1. clean Si(001)-(2×1) surface, band of the Si-H stretch of SiH bonded to three Si (one mode per cell) at the reacting site after the step GeH4(g) → GeH3* + H* (at the two atoms of one dimer (bare Si and bare Si)), cell covering 2.4 square nanometres: rev-vdW-DF2 (remark: not checked against measurements; the product may have lower forms) infrared intensity (per cell, field normal to the surface) 15 km/mol
2. hydroxylated cubic bixbyite In$_2$O$_3$(111) at a bridging OH coverage of 3.4 per nm², band of the O-H stretch of OH bonded to two In (one mode per cell) at the reacting site before the step O-H* + HfCl4 → O-HfCl3* + HCl, cell covering 1.8 square nanometres: PBEsol (remark: not checked against measurements) infrared intensity (per cell, field normal to the surface) 15 km/mol
3. hydroxylated m-HfO$_2$(-111) surface (OH coverage: 2.3 nm⁻² terminal, 2.3 nm⁻² bridging), band of the Hf-O stretch of OH bonded to Hf (mixed with the torsion of OH bonded to Hf; 2 modes per cell) at the reacting site before the step O-H* + HfI4 → O-HfI3* + HI, cell covering 1.3 square nanometres: rev-vdW-DF2 (remark: not checked against measurements; less sure, as it couples to atoms that were held) infrared intensity (per cell, field normal to the surface) 61 km/mol
4. hydroxylated α-Al$_2$O$_3$(0001) (15.3 bridging OH/nm²), band of the O-H stretch of hydrogen-bonded OH bonded to two Al (2 modes per cell) at the reacting site before the step O-H* + HfCl4 → O-HfCl3* + HCl, cell covering 1.4 square nanometres: PBEsol (remark: not checked against measurements) infrared intensity (per cell, field normal to the surface) 0.4 km/mol